Computed values

With rev-vdW-DF2, we obtain for CH₂C(C)CH₂ on Mo(111) a shortest adsorbate-to-substrate C–Mo bond distance of 2.15 Å, a shortest adsorbate-to-substrate H–Mo bond distance of 2.06 Å, a longest carbon-carbon bond length in the adsorbate of 1.49 Å and a length of the longest C-H bond within the adsorbed species of 1.14 Å.